Co2Ni2GeSi (P-6m2) | MACE-MPA-0 (machine-learned potential) (remark: without LO-TO splitting) | maximum zone-center phonon frequency (no LO-TO splitting): 349 cm⁻¹
MnCoPtNi (Pmmm, No. 47) | PET-OMat-S (machine-learned potential) (remark: without LO-TO splitting) | maximum zone-center phonon frequency (no LO-TO splitting): 243 cm⁻¹
Li2HgGeO4 (C222_1, No. 20) | SevenNet-0+D3(BJ) (machine-learned potential) (remark: without LO-TO splitting) | maximum zone-center phonon frequency (no LO-TO splitting): 685 cm⁻¹
chromium monoboride (Cmcm, No. 63) | PET-OMat-S (machine-learned potential) (remark: without LO-TO splitting) | maximum zone-center phonon frequency (no LO-TO splitting): 823 cm⁻¹